First-principles data

Calculations on cubic lutetium nitride (100) grown on rhombohedral magnesium carbonate (10-14) with r²SCAN+rVV10 with HSE06 band edges yield a VBM of LuN relative to MgCO3 of 4.71 eV and a CBM of LuN relative to MgCO3 of -1.38 eV.
Calculations on cubic lead selenide (100) grown on tetragonal iron trigallide (001) with r²SCAN+rVV10 with HSE06 band edges yield a VBM of PbSe relative to FeGa3 of 0.28 eV.
Calculations on I-42m Cu2ZnGeS4(110) on P-4m2 HgCdTe2(112) [zincblende (110)] with r²SCAN+rVV10 with HSE06 band edges yield a VBM of Cu2ZnGeS4 relative to HgCdTe2 of -0.31 eV and a CBM of Cu2ZnGeS4 relative to HgCdTe2 of 0.92 eV.
With r²SCAN+rVV10 with HSE06 band edges, we obtain for orthorhombic Cu2HgSiSe4(010) grown on cubic magnesium germanide (111) a VBM of Cu2HgSiSe4 relative to Mg2Ge of -1.23 eV and a CBM of Cu2HgSiSe4 relative to Mg2Ge of -0.61 eV.
With r²SCAN+rVV10 with HSE06 band edges, we obtain for F-43m BAs(110) on Pnma SrCaGe(001) a VBM of BAs relative to SrCaGe of -0.33 eV and a CBM of BAs relative to SrCaGe of 0.57 eV.
In experiments on the interface of AlSb with InAs, the valence band offset is 0.13 eV (AlSb's edge is the higher, (001) face). With HSE06, we obtain for F-43m InAs(100) on F-43m AlSb(100), fit 2 a VBM of InAs relative to AlSb of -0.21 eV.
Calculations on trigonal barium magnesium niobate (11-20) grown on monoclinic hafnium trisulfide (001) with r²SCAN+rVV10 with HSE06 band edges yield a VBM of Ba3MgNb2O9 relative to HfS3 of -0.61 eV and a CBM of Ba3MgNb2O9 relative to HfS3 of 1.71 eV.
Calculations on F-43m GaP(110) on F-43m InAs(110) with r²SCAN+rVV10 with HSE06 band edges yield a VBM of GaP relative to InAs of -0.26 eV and a CBM of GaP relative to InAs of 1.66 eV.